- amorphous In-Zn oxide (In:Zn = 2:1), O atom (bonded to 3 In and 1 Zn at 1.93 to 2.39 Å), defect-free, quenched sample 5: r2SCAN (remark: such values missed their lab check; a learned potential made the glass) C_Q (e²qQ/h) of ¹⁷O 2.65 MHz, η$_Q$ 0.54
- initially clean Mo(100) with 7.6 F atoms added per nm², recoil ejection of MoF from the surface, recoil of 7.767 eV along the outward normal given to the entire MoF group with the ligands it shares with neighbours, 8 Mo–Mo and 1 F–Mo surface bonds, Mo 1.60 Å beneath the top atom, cell area 0.79 nm², 0 K, one trajectory: r2SCAN molecular dynamics ΔPE at 15.51 fs 1.45 eV, ΔPE at 32.62 fs 2.99 eV, ΔPE at 51.42 fs 4.02 eV, ΔPE at 73.06 fs 4.88 eV, ΔPE at 102.48 fs 5.58 eV, ΔPE at 134.8 fs 5.99 eV
- amorphous Al2O3 with 7.2 OH per nm², C atom (bonded to 3 H and C; one of 3 alike) of intact adsorbed tBuOH, coverage 0.90 per nm²: r2SCAN ΔSCF on r2SCAN+rVV10 geometries (remark: not checked against measurements; one small patch, and a learned potential made the glass; the surface is metastable, as it has a lower form) core-level C 1s binding-energy shift (relative to C bonded to 3 H and C in gaseous tBuOH) 0.26 eV
- amorphous In-Ga-O with In:Ga = 2:1, In atom (bonded to 5 O; 3.80 Å from the defect) at interstitial H (charge -1; as H on metal; nearest metals In at 1.8 Å, In at 1.8 Å, Ga at 3.0 Å, Ga at 3.1 Å and In at 3.3 Å): r2SCAN (remark: not checked against measurements; a learned potential made the glass; usually not the lowest form at this charge; without the cell's charged background, about 0.2 eV higher per unit of positive charge; with the core hole its sign may differ) initial-state ΔBE(In 1s) vs. the In mean in the defect-free film 0.23 eV, initial-state In 1s core-level binding energy shift relative to the same atom in the defect-free structure -0.09 eV